Computed values

Within PET-OMat-S (machine-learned potential), a neutral Sc vacancy (site 1 of 3) in Sc3InAl4N8 (Cm) (32-atom cell, from the pure elements) is found to have a formation energy of 8.07 eV.

Within DFT (LDA), the (11-20) surface plane of V3CoNi2Si3 (P3m1) (thickness t = 7.4 Å) is found to have a density of states within about 0.2 eV of the Fermi level of 0.840 states/eV per atom.

Within BEEF-vdW, Zr4Co3Rh3Ni6 (Fmmm) (remark: doubtful: it includes the strain energy of another functional's geometry) is found to have a formation energy of -0.41 eV per atom.

The (110) surface plane of Ti2MnFe (P4/mmm) (thickness t = 4.1 Å) was studied in DFT (r2SCAN) (remark: doubtful), where its work function equals 4.23 eV.

Within DFT (PBEsol), Fe6MnCo2 (R-3) is found to have a computed band gap of 0.00 eV.

The (010) surface plane of Cd2HgTe3 (Imm2) (thickness t = 13.8 Å) was studied in DFT (r2SCAN), where its electron affinity equals 4.14 eV.

Within DFT (LDA), indium replacing magnesium (InMg) in alpha-magnesium sesquicarbide (1-in-16 replacement) is found to have a computed widest gap near the Fermi level of 1.198 eV and a computed gap between filled and empty levels of 0.000 eV.

Within SOGGA11, Ti6In6PN2 (C2/m) is found to have a density of states within about 0.4 eV of the Fermi level of 0.579 states/eV per atom.

MgHf2Zr (P4mm) was studied in DFT (PBEsol), where its density of states within about 0.2 eV of the Fermi level equals 0.891 states/eV per atom, its mean Fermi velocity equals 2.975 10⁵ m/s, its shear modulus (Hill average) equals 40.79 GPa, its Young's modulus (Hill average) equals 104.5 GPa, its elastic constant C11 equals 159.8 GPa and its elastic constant C12 equals 33.04 GPa.

Within DFT (r2SCAN), Cd2Hg4S5Te (P3) is found to have a formation energy of -0.37 eV per atom.

LiBa5Nb4O15 (R-3m) was studied in vdW-DF3-opt2, where its density of states within about 0.4 eV of the Fermi level equals 0.149 states/eV per atom.

The (110) surface of MoNi2Zn (P4/mmm) (11.1 Å film) was studied in DFT (LDA) (remark: doubtful: it includes the strain energy of another functional's geometry), where its surface energy equals 2.61 J/m².

Within DFT (r2SCAN), a slab cut parallel to the (001) plane of Y3Sc2 (thickness ≈ 8 Å, indexed as {11-21} in the underlying hexagonal cell) is found to have a density of states within about 0.2 eV of the Fermi level of 1.802 states/eV per atom.

Within DFT (r2SCAN), neutral bromine on the tin site (BrSn) in Na2MnSnBr6 (R3) (supercell size: 40 atoms) (remark: doubtful) is found to have a mean outward shift of the defect site's first shell of neighbours of 0.241 Å and a largest shift of a host atom of 0.388 Å.

Within hybrid DFT (HSE06), the (110) surface of NiZnAl4 (I41/amd) (6.1 Å film) (remark: doubtful: it includes the strain energy of another functional's geometry) is found to have a surface energy of 1.35 J/m².

Neutral tin on the copper site (SnCu) (next to 1 Au, 2 Cu and 5 Sn) in AuCu6Sn5 (Pm) (24 atoms per supercell, pure elements as reference) was studied in hybrid DFT (HSE06) (remark: doubtful: it includes the strain energy of another functional's geometry), where its formation energy equals 0.61 eV.

The (100) surface plane of Sr2Cu2Zn (Immm) (thickness t = 6.3 Å) was studied in r2SCAN+SOC (remark: doubtful: it includes the strain energy of another functional's geometry), where its surface energy equals 0.75 J/m².

A neutral Ga-on-Sb antisite in Ga2AlPSb2 (I-4m2) (30-atom cell) was studied in hybrid DFT (HSE06), where its computed widest gap near the Fermi level equals 0.338 eV and its computed gap between filled and empty levels equals 0.000 eV.

Within hybrid DFT (HSE06), Ti2As (Pnma) is found to have a density of states within about 0.4 eV of the Fermi level of 0.558 states/eV per atom.

Within r2SCAN+rVV10, zinc replacing copper (ZnCu) (next to 3 Au, 5 In and 6 Ni) in Ni5AuCu2In4 (P3m1) (1-in-6 replacement) is found to have a density of states within about 0.4 eV of the Fermi level of 0.493 states/eV per atom.

Within r2SCAN+D3(BJ), a two-dimensional (2D) nanosheet of zirconium ditelluride (ZrTe2) (P63mc) (number of layers: 2) is found to have a density of states within about 0.2 eV of the Fermi level of 0.248 states/eV per atom.

Within hybrid DFT (HSE06), a neutral tantalum monovacancy (VTa) in Ta2NbIr (P42/mmc) (supercell size: 32 atoms) is found to have a density of states within about 0.4 eV of the Fermi level of 0.472 states/eV per atom.

The (11-20) surface plane of BaCa2Zn2Ga2 (R-3m) (thickness t = 6.8 Å) was studied in hybrid DFT (HSE06) (remark: doubtful: it includes the strain energy of another functional's geometry), where its surface energy equals 0.78 J/m².

The (10-10) surface of PbAl2ZrO6 (P-3m1) (11.9 Å film) was studied in MACE-MPA-0 (machine-learned potential), where its surface energy equals -0.53 J/m².